Computed values

Compound, Case, Functional, Remark, "E(+4/+2) − Ev, orthorhombic Hf0.5Zr0.5O2 [eV]"
O vacancy with added 2 H near the interface of orthorhombic Hf0.5Zr0.5O2(100) on amorphous SiO2, 0.7 Å into the orthorhombic Hf0.5Zr0.5O2 from interface 1, HISS, one site in one model; the passivant doesn't stay bonded at the defect; its depth differs with its charge; the same calculation in HSE06 missed its lab check, 3.23